| crystal | case | method | summed spin population Σρ(H) [electrons] | summed spin population Σρ(Mg) [electrons] | summed spin population Σρ(N) [electrons] | summed spin population Σρ(Si) [electrons] |
|---|---|---|---|---|---|---|
| beta-Si3N4 | magnesium–hydrogen defect pair (Mg_Si–H_i), spin-1/2 center with charge 0, near-Cs symmetry | r2SCAN on HSE06 geometries | 0.00 | 0.00 | 1.00 | 0.00 |